| Formula | Space group | Method | Result |
|---|---|---|---|
| VZrN2 | Pmma, orthorhombic | r2SCAN+D3(BJ) | magnetic moment 0.3 μB per atom |
| Cu2RuNb | P4/mmm, tetragonal | PET-MAD-S 1.6 (machine-learned potential) | lowest optical phonon at the zone centre (negative if imaginary) 139.9 cm⁻¹ |